Calculated properties

tBuOH adsorbed on bare Cu(111), coverage 1.14 per nm², intact / r²SCAN+rVV10 / shortest bond from adsorbate O to surface Cu 2.17 Å / largest change in C-O bond length on adsorption 0.028 Å